Q: What does HSE06-D3(BJ)//r2SCAN+rVV10 give for the reaction Ga(CH3)3(g) + NH2* → NH(Ga(CH3)2)* + CH4(g) (exchange with a surface group; the two bonds swap partners) at a surface Ga atom on GaN(0001) with co-adsorbed H on surrounding sites (H adatoms at 0.75 per surface atom, one of them on an adjacent Ga, 1.05 nm² cell) (remark: not checked against measurements; other bonds change too; the surface rearranged as it relaxed)?
A: The energy barrier measured from the start of the path is 2.30 eV, the saddle-point energy relative to the separated reactants is 0.19 eV and the reverse activation barrier measured from the adsorbed final state is 1.39 eV.

Q: What does rev-vdW-DF2//r2SCAN+rVV10 give for the reaction NMe2* + H* → HNMe2 (ligand's removal by adsorbed hydrogen; following HNMe2 → NMe2* + H*) on clean ruthenium (0001) surface (1.01 nm² supercell) (remark: not checked against measurements)?
A: The ΔE‡ is 1.35 eV, the reverse activation barrier measured from the adsorbed final state is 1.12 eV and the Ea,overall incl. desorption (largest energy increase from any state to a later one) is 1.62 eV.

Task: estimate the ωB97M-V//r2SCAN+rVV10 with a CCSD(T) cluster correction result for the reaction O-SiMe2(NMe2)* + H2O → O-SiMe2(OH)* + HNMe2 (co-reactant's ligand exchange; following O-H* + SiMe2(NMe2)2 → O-SiMe2(NMe2)* + HNMe2; the grafted Si is bonded to one O of the surface) on hydroxylated (101) surface of α-cristobalite SiO₂, 4.9 OH nm⁻², all single silanols (1.63 nm² supercell) (remark: r2SCAN+rVV10 missed its lab check on barriers; a higher saddle may lie on the way).
Answer: transition-state energy relative to the adsorbed state 1.00 eV, saddle-point energy relative to the separated reactants 0.31 eV and reverse activation barrier measured from the adsorbed final state 0.72 eV

Task: estimate the r2SCAN+rVV10 result for the etch step *WI3 + *I → WI4(g) (the W is an adatom, and takes I from the terrace) on W(110) with its terrace covered by 0.9 I per nm² (1.13 nm² supercell) (remark: not checked against measurements; a lower path may exist; no saddle was found; the initial surface has a lower form; the open-shell product is less sure).
Answer: kinetic barrier 8.01 eV

Task: estimate the HSE06-D3(BJ)//r2SCAN+rVV10 result for the etch step CH2F2(g) → CH2F (on 1 Hf and 1 O) + F (on 1 Hf) (CH2F2 breaking its C-F bond) on bare monoclinic HfO2(-111) (1.31 nm² cell) (remark: not checked against measurements).
Answer: ΔE‡ relative to the adsorbed state 1.39 eV, transition-state energy vs. reactants at infinite separation 0.70 eV, activation energy of the reverse reaction 2.81 eV and overall barrier height, max(Ej − Ei) for state j after state i 1.39 eV

Q: What does HSE06-D3(BJ)//r2SCAN+rVV10 give for the reaction PH3(g) → PH2* + H* (dissociative adsorption) at the two atoms of the upper terrace's last dimer (bare Si and bare Si) on clean Si(001)-(2×1) with rebonded SB steps (4.73 nm² supercell) (remark: r2SCAN+rVV10 missed its lab check on barriers; a bare dimer is flat rather than buckled in some state; the steps were kept buckled, though a level form with spins is lower in some methods)?
A: The transition-state energy relative to the adsorbed state is 0.87 eV and the saddle-point energy relative to the separated reactants is -0.54 eV.

Q: What does optB88-vdW//r2SCAN+rVV10 give for the reaction phenol → C6H5O* + H* (by C-H scission, with the H going to the surface's N) on clean (100) surface of TiN (surface cell area 1.16 nm²) (remark: r2SCAN+rVV10 missed its lab check on barriers)?
A: The ΔE‡ (from the adsorbed state) is 1.39 eV and the ETS − E(separated reactants) is 0.32 eV.

Q: What does rev-vdW-DF2//r2SCAN+rVV10 give for the reaction AsH3(g) → AsH2* + H* (dissociative adsorption) at neighbouring atoms of two dimers in one row (bare Ge and bare Ge) on clean Si(001)-(2×1) (2.36 nm² supercell) (remark: r2SCAN+rVV10 missed its lab check on barriers; a state with two lone dangling bonds may have a lower, spin-polarized form)?
A: The transition-state energy relative to the adsorbed state is 0.45 eV, the saddle-point energy relative to the separated reactants is -0.25 eV and the activation energy of the reverse reaction is 0.99 eV.

Q: What does r2SCAN+rVV10 give for the reaction O-[C4H12NSi]* + Mo(NtBu)2(NMe2)2 → O-Mo(NtBu)2(NMe2)* + [C4H12NSi]NMe2 (Mo(NtBu)2(NMe2)2 = bis(tert-butylimido)bis(dimethylamido)molybdenum) at a full inhibitor layer of bis(dimethylamino)dimethylsilane (bound by SiMe2(NMe2)2 + H* → SiC4H12N* + C2H7N; 1.8 per nm²), less one molecule per cell, on amorphous Al₂O₃ surface bearing 7.2 OH groups per nm² (surface cell area 1.11 nm²) (remark: not checked against measurements; an unconfirmed saddle; crowded by its periodic images; one patch of a glass that a learned potential made; other bonds change too; the slab has a lower form)?
A: The ΔE‡ (from the adsorbed state) is 1.60 eV.

Q: What does HSE06-D3(BJ)//r2SCAN+rVV10 with a CCSD(T) cluster correction give for the etch step (*N)2(*NH)SiF + FNO(g) → (*N)2SiF2 + *NH(NO) (FNO breaking the Si-N back bond (to *NH)) on NH₂/NH-terminated β-Si₃N₄(0001) (6.0 and 6.0 nm⁻², respectively) (1.50 nm² supercell) (remark: r2SCAN+rVV10 missed its lab check on barriers; a lower path may exist)?
A: The ΔE‡ relative to the adsorbed state is 1.37 eV, the transition-state energy vs. reactants at infinite separation is 1.18 eV, the activation energy of the reverse reaction is 0.37 eV and the overall barrier height, max(Ej − Ei) for state j after state i is 1.37 eV.

Task: estimate the optB88-vdW//r2SCAN+rVV10 result for the reaction C3H9OSi* + H2 → C3H10OSi + H* at a full inhibitor layer of (dimethylamino)trimethylsilane (bound by SiMe3(NMe2) + H* → SiC3H9* + C2H7N; 3.0 per nm²) on hydroxylated m-ZrO₂(1̄11) with 4.5 bridging OH/nm² (surface cell area 1.33 nm²) (remark: r2SCAN+rVV10 missed its lab check on layers' densities and losses; a higher saddle may lie on the way; a lower path may exist).
Answer: ΔE‡ (from the adsorbed state) 1.25 eV and ETS − E(separated reactants) 1.19 eV

Task: estimate the RPBE//r2SCAN+rVV10 result for the reaction N-H* + ZnEt2 → N-ZnEt* + C2H6 (first ligand exchange) on AlN(10-10), with one NH2 on each top Al and one H on each top N (0.93 nm² cell) (remark: r2SCAN+rVV10 missed its lab check on barriers).
Answer: transition-state energy relative to the adsorbed state 1.05 eV, saddle-point energy relative to the separated reactants 1.60 eV, reverse activation barrier measured from the adsorbed final state 1.92 eV and Ea,overall incl. desorption (largest energy increase from any state to a later one) 1.60 eV

Task: estimate the rev-vdW-DF2//r2SCAN+rVV10 result for the reaction GeH3* + H* → GeH2* + H2(g) (elimination from an adsorbed fragment; the group's H leaves with the other site's H) at neighbouring atoms of two dimers in one row (Ge-GeH3 and Ge-H) on otherwise H-covered Ge(001)-2×1 (2.56 nm² cell) (remark: not checked against measurements; no saddle was found).
Answer: ΔE‡ 1.75 eV

Q: What does r2SCAN+rVV10 give for the reaction SiH2Cl2(g) → SiHCl2* + H* (dissociative adsorption; SiHCl2 goes to the P atom and H to the Si atom) at the two atoms of one dimer (bare Si and bare P) on clean Si(001)-(2×1) (2.36 nm² supercell) (remark: this method missed its lab check on barriers; a lower path may exist)?
A: The transition-state energy relative to the adsorbed state is 0.57 eV, the saddle-point energy relative to the separated reactants is 0.11 eV, the activation energy of the reverse reaction is 1.65 eV and the overall kinetic barrier (largest cumulative energy climb between any state and a later one) is 0.57 eV.

Q: What does rev-vdW-DF2//r2SCAN+rVV10 give for the reaction Hthd → thd* + H* (by O-H scission; Hthd = 2,2,6,6-tetramethyl-3,5-heptanedione (enol)) on clean (110) surface of molybdenum (surface cell area 1.54 nm²) (remark: r2SCAN+rVV10 missed its lab check on barriers)?
A: The ΔE‡ (from the adsorbed state) is 0.54 eV and the ETS − E(separated reactants) is -2.15 eV.

Q: What does r2SCAN+rVV10 give for the reaction Si2H6(g) → Si2H5* + H* (dissociative adsorption; Si2H5 goes to the Ga atom and H to the Si atom) at the two atoms of one dimer (bare Si and bare Ga) on clean Si(001)-2×1 (2.36 nm² cell) (remark: this method missed its lab check on barriers; one fragment hasn't reached its own site)?
A: The transition-state energy relative to the adsorbed state is 0.43 eV, the saddle-point energy relative to the separated reactants is -0.14 eV and the overall kinetic barrier (largest cumulative energy climb between any state and a later one) is 0.43 eV.

Task: estimate the r2SCAN+rVV10 result for the reaction Mo(MeCp)(CO)2(NO) → C8H6MoNO3* + H* (by C-H scission; Mo(MeCp)(CO)2(NO) = dicarbonyl(methylcyclopentadienyl)(nitrosyl)molybdenum) on bare Pt(111) (1.07 nm² cell) (remark: this method missed its lab check on barriers; its electronic state is in doubt).
Answer: ΔE‡ (from the adsorbed state) 0.75 eV and ETS − E(separated reactants) -2.54 eV

Task: estimate the optB88-vdW//r2SCAN+rVV10 result for the reaction Hf(NMe2)4 → Hf(NMe2)3* + NMe2* (Hf(NMe2)4 = tetrakis(dimethylamido)hafnium) at a full inhibitor layer of aniline (bound by aniline → C6H6N* + ½ H2; 4.3 per nm²), less one molecule per cell, on clean (110) surface of NiAl (surface cell area 0.92 nm²) (remark: not checked against measurements; a structure isn't fully relaxed; a surface atom is drawn up, over an unknown barrier; crowded by its periodic images; from a constrained structure, not a true saddle).
Answer: ΔE‡ (from the adsorbed state) 2.62 eV

Q: What does ωB97M-V//r2SCAN+rVV10 give for the reaction Ru(CO)3(tmm·H)* + H2 → Ru(CO)2(tmm·H)(H2)* + CO on amorphous Ta2O5 with 4.7 OH per nm², carrying the product of O-H* + Ru(tmm)(CO)3 → O-Ru(CO)3(tmm·H)* (1.27 nm² cell) (remark: not checked against measurements; a lower path may exist; one patch of a glass that a learned potential made; the slab has a lower form)?
A: The ΔE‡ (from the adsorbed state) is 1.36 eV and the ETS − E(separated reactants) is 0.98 eV.

Q: What does RPBE//r2SCAN+rVV10 give for the reaction Sb (second layer) + Si (top layer) → Sb (top layer) + Si (second layer) (direct exchange between the top two layers; the two bonded atoms swap places directly, with no adatom or vacancy to help) on clean Si(001)-2x1 with its in-plane lattice constant changed by −3.0% (2.22 nm² supercell) (remark: not checked against measurements)?
A: The ΔE‡ is 0.39 eV, the activation energy of the reverse reaction is 1.65 eV and the overall kinetic barrier (largest cumulative energy climb between any state and a later one) is 0.43 eV.